Task: estimate the r2SCAN+rVV10 result for CrCdAlF$_6$ (space group P312, #149) (remark: doubtful: it relaxed to a cell whose proportions differ from the given one's by over 8%).
Answer: hole mass (harmonic mean over directions) 1.525 m_e and largest spin moment on one atom 2.572 μB

Task: estimate the AM05 result for La2Co2AlSi (space group P4mm).
Answer: energy of formation -0.53 eV/atom

Q: What does PET-OMAD-S (machine-learned potential) give for GaAl$_3$Sb$_4$ (space group P$\bar{4}$m2, #115)?
A: The volume is 29.0 Å³/atom.

Q: What does MGGAC give for TiVC2 (space group R3m)?
A: The density of states within about 0.2 eV of the Fermi level is 0.587 states/eV per atom and the mean Fermi velocity is 2.416 10⁵ m/s.

Task: estimate the r²SCAN result for Hf$_4$N$_2$AsTe (space group P$\bar{6}$m2, #187).
Answer: resistivity from phonons at 300 K (in the basal plane) 49.38 μΩ cm, resistivity from phonons at 300 K (along c) 39.10 μΩ cm, electron-phonon coupling constant λ 0.610 and electrons' mean free path at 300 K 4.131 nm

Task: estimate the GGA-PBEsol result for RhIr (space group P$\bar{3}$m1, #164).
Answer: resistivity from phonons at 300 K (in the basal plane) 10.39 μΩ cm, resistivity from phonons at 300 K (along c) 6.837 μΩ cm, electron-phonon coupling constant λ 0.519 and electrons' mean free path at 300 K 4.901 nm

Task: estimate the r²SCAN result for Ba$_3$S$_2$Se (space group P$\bar{3}$m1, #164).
Answer: elastic constant C13 30.56 GPa, elastic constant C33 66.76 GPa, elastic constant C44 32.32 GPa, Poisson's ratio (Hill average) 0.256, longitudinal speed of sound in a polycrystal 4.109 km/s and transverse speed of sound in a polycrystal 2.353 km/s

Task: estimate the PBEsol+D3(BJ) result for Hg4S3Te (space group Pmn21).
Answer: volume 27.3 Å³/atom

Task: estimate the vdW-DF2 result for In$_4$P$_2$AsSb (space group P3m1, #156) (-3% biaxial strain in the (0001) plane, other dimensions held).
Answer: lowest optical phonon at the zone centre (negative if imaginary) 22.25 cm⁻¹

Task: estimate the HISS result for Nb$_6$Pt$_3$CuNi$_2$ (space group C2/m, #12).
Answer: density of states within about 0.4 eV of the Fermi level 0.460 states/eV per atom and energy of mixing from Nb2PtNi and Nb2PtCu in the P4/mmm structure -0.875 meV/atom

Q: What does optPBE-vdW give for TaAl$_2$ (space group Pmmn, #59)?
A: The density of states within about 0.2 eV of the Fermi level is 0.513 states/eV per atom.

Task: estimate the GGA-PBEsol result for BeZn$_3$Hg$_2$S$_5$Se (space group Cm, #8).
Answer: lowest optical phonon at the zone centre (negative if imaginary) 17.04 cm⁻¹